DFT results

## the reaction H2* → 2 H* on Ru(0001) precovered with 2.5 chd per nm², 1.59 nm² cell, chd: 1,3-cyclohexadiene
RPBE//rev-vdW-DF2 results
remark: an adsorbed state may be short-lived
forward barrier E_a,fwd, referenced to the adsorbed reactant: 0.02 eV

## C2(ads) → 2 C(ads) on Mo(111)
RPBE//rev-vdW-DF2 results
forward barrier E_a,fwd, referenced to the adsorbed reactant: 1.92 eV